Within r2SCAN+D3(BJ), a (100) slab of NaCaClBr2 [Cmcm] (t_film = 6.2 Å) is found to have an electron affinity of 1.55 eV.
Within r²SCAN, the (110) surface of Ga2NP [Pmc21] (12.1 Å film) is found to have an electron affinity of 4.00 eV.
The (101) surface of Cu2ZnI4 [I-42m] (21.3 Å film) was studied in MS-PBEl, where its electron affinity equals 3.15 eV.
The (100) surface of Na2ZnPH [P21/m] (12.0 Å film) was studied in r2SCAN+rVV10, where its electron affinity equals 0.96 eV.
A (010) slab of ordered AlP0.8Sb0.2 [Cm] (t_film = 4.0 Å) was studied in r²SCAN, where its electron affinity equals 3.62 eV.
Within PBEsol, the (110) surface of MgSnN2 [I-42d] (3.4 Å film) is found to have an electron affinity of 4.27 eV.
Within HSE12s, a (001) slab of scheelite-type lithium scandium tetrafluoride (t_film = 10.0 Å) is found to have an electron affinity of 2.18 eV.
Within r²SCAN, a (100) slab of BaCoTe2O8 [C2/m] (t_film = 8.5 Å) is found to have an electron affinity of 5.01 eV.